First-principles data

PBE run on CoNiGeSi (space group Pmc21), +3% uniaxial strain along [100] finished: V/N = 12.8 A^3/atom